vanadium pentoxide in P21/c, No. 14, freestanding sheet, 1 layer
functional: HSE06+D3(BJ)
E_vac − E_CBM: 5.97 eV
experiment: V2O5 (Pmmn): electron affinity = 6.46 eV

SnCo2Ti in P4/mmm, No. 123, (110) facet, 8.7 Å film
functional: DFT-r2SCAN
remark: doubtful
largest local magnetic moment (spin contribution): 1.134 μ_B

Ru3Ti2Sb2 in R3m, No. 160, neutral vacancy on the Ti sublattice (V_Ti) (7-fold site), 28-atom cell
functional: DFT-r2SCAN
average nearest-neighbor outward relaxation at the defect site: 0.020 angstrom
largest atomic shift in the host crystal: 0.077 angstrom

Mn5MgO8 in I-4m2, No. 119, Mn-site Mo (Mo_Mn) (site 1 of 2), 1 in 10
functional: PBEsol+SOC
remark: not the ground state; doubtful: the moment doesn't fit the electron count, so bands are partly filled on this k-mesh
M_tot per cell: 39.48 μ_B
largest local magnetic moment (spin contribution): 4.367 μ_B
maximum on-site orbital magnetic moment (absolute value): 0.010 μ_B